- interstitial oxygen impurity at the Σ17 asymmetric grain boundary (1 5̄ 5)/(7̄ 1̄ 1) in body-centred cubic molybdenum, misorientation angle 61.9°, ML-potential energy ranking 32 of 60 (1 = lowest energy), solute loading 0.71 atoms per nm²: RPBE (remark: not checked against measurements) segregation energy relative to the most stable bulk Mo site (negative = bound) -1.08 eV